First-principles data

ThSbTe [P4/nmm, tetragonal] by r2SCAN meta-GGA => width of the spectral range with hyperbolic behavior 0.82 eV, CIE 1976 a,b chroma 9, L* colour parameter 66, CIELAB a* -2, b* -8, minimum principal-axis plasma energy ħω_p,min 1.11 eV
ScMgCu4 [F-43m] by r2SCAN meta-GGA => width of the spectral range with hyperbolic behavior 0.00 eV, CIE 1976 a,b chroma 5, L* colour parameter 82, CIELAB a* 4, b* 3, minimum principal-axis plasma energy ħω_p,min 4.75 eV
Zr2NBr2 [P-3m1, trigonal] by r2SCAN meta-GGA => width of the spectral range with hyperbolic behavior 0.72 eV, CIE 1976 a,b chroma 16, L* colour parameter 70, CIELAB a* -6, b* 14, minimum principal-axis plasma energy ħω_p,min 0.53 eV
CuHg2Se [R-3m, rhombohedral] by r2SCAN+rVV10 => width of the spectral range with hyperbolic behavior 1.20 eV, CIE 1976 a,b chroma 4, L* colour parameter 66, CIELAB a* -4, b* -1, minimum principal-axis plasma energy ħω_p,min 3.96 eV